First-principles data

Formula	Functional	Mean density of states in a window of roughly ±0.2 eV centred on E<sub>F</sub> [states/eV per atom]	Drude plasma energy ħω_p averaged over directions [eV]	(ρλ)_avg over directions [10⁻¹⁶ Ω m²]	measured
C49 TiSi<sub>2</sub>	DFT (PBEsol)	0.263	3.396	21.25	TiSi2 (Fddd): plasma energy 4.2 eV (optical)